{"compound": "niobium silicide NbSi2", "space_group": "P6_222", "system": "Fe dopant on a Si site, chemical-potential range limited by precipitation of the pure elements or by vacancies forming spontaneously, without other compounds as competing phases", "method": "PBEsol on r2SCAN geometries", "remark": "not checked against measurements", "solution energy (Nb-rich, Fe from bulk Fe) [eV]": 0.77, "solution energy (Si-rich, Fe from bulk Fe) [eV]": 1.76}
{"compound": "Fe at the coincidence interface of Cu(111) with bcc Ta(110)", "system": "one solute atom per 0.78 nm², matched at 14:10 surface cells, rotated by 10.2°, Ta strained by 3.1% and -2.7%", "method": "RPBE", "remark": "not checked against measurements; an idealized interface, with no sites tried inside the Ta", "segregation energy from a substitutional site in bulk Cu (negative if bound) (most stable site) [eV]": -0.34}
{"compound": "a-InGaO (In:Ga = 3:1)", "system": "O atom (bonded to 4 In; 3.14 Å from the defect) at an O vacancy holding two H (charge +2; as one H on metal and a hydroxyl; the missing O was bonded to 4 In; nearest metals In at 2.2 Å, In at 2.2 Å, In at 2.2 Å, In at 2.7 Å and In at 3.8 Å)", "method": "r²SCAN", "remark": "not checked against measurements; a learned potential made the glass; without the cell's charged background, about 0.2 eV higher per unit of positive charge; with the core hole its sign may differ", "initial-state O 1s binding-energy shift (relative to its element's mean in the defect-free film) [eV]": 0.70, "initial-state O 1s binding-energy shift (relative to the same atom without the defect) [eV]": 0.26}
{"compound": "a free-standing (001) film of 6 cation layers cut from monoclinic (P21/c) HfO2", "system": "2×1 cell, bare, doped with 1 Y for Hf and 1 interstitial H per 53 Å² cell, dopants in the second cation layer", "method": "one-shot HSE06 on r2SCAN+rVV10 orbitals and geometries", "remark": "not checked against measurements; includes a move of the H to the surface; the k-mesh can miss a band edge", "ionisation energy (face near the dopants) [eV]": 7.15, "ionisation energy (far face) [eV]": 8.17, "electron affinity (face near the dopants) [eV]": 2.32, "electron affinity (far face) [eV]": 3.34, "calculated band gap (counting any surface states) [eV]": 4.82}
{"compound": "Si2N2O-covered Si(001)", "system": "N atom (bonded to 3 Si at 1.69 to 1.78 Å; 4.3 Å from the defect's centre; 1.7 Å into the amorphous Si2N2O from the interface) at an N vacancy (charge +1; 0.7 Å into the amorphous Si2N2O from the interface) in a stack", "method": "r2SCAN ΔSCF on HSE06 geometries", "remark": "atoms' shifts narrowly missed their lab check; one small model of the interface; atoms move off their sites; not converged with the cell's size", "core-level N 1s binding-energy shift (relative to the mean line inside the amorphous Si2N2O without the defect) [eV]": -0.21}
{"compound": "bixbyite In2O3", "space_group": "Ia-3", "system": "Te dopant on an O site, lowest-energy structure taken separately for each charge", "method": "HSE06", "remark": "not checked against measurements", "transition level above valence band (+2/0) [eV]": 2.19, "pressure coefficient of the transition level's height above the valence band (+2/0) [meV/GPa]": 8, "pressure coefficient of the transition level's depth below the conduction band (+2/0) [meV/GPa]": 29}
{"compound": "Ge", "space_group": "Fd-3m", "system": "Pb on Ge's site at the 90° Shockley partial, Burgers vector 1/6⟨112⟩, line along ⟨110⟩, glide plane (111), core structure: glide set, with the double-period reconstruction, one defect per 16.1 Å of line", "method": "HSE06 on r2SCAN geometries", "remark": "the same calculation in r2SCAN missed its lab check in Si; an electronic state is unsure", "binding energy to the dislocation (positive if they attract, charge 0) [eV]": 0.49}
{"compound": "pseudomorphic Al0.25Ga0.75N layer on a GaN(0001) substrate", "system": "Ga atom (bonded to 3 N at 1.86 to 1.87 Å; 2.4 Å from the defect's centre; 6.0 Å into the Al0.25Ga0.75N from the interface at the N face (000-1) of GaN) at an N vacancy (charge +3; 6.1 Å into the Al0.25Ga0.75N from the interface at the Ga face (0001) of GaN) in a stack", "method": "HSE06", "remark": "one small model of the interface; the alloy is an ordered stand-in", "intrinsic-atomic-orbital (IAO) charge of Ga (ground state) [e]": 0.89}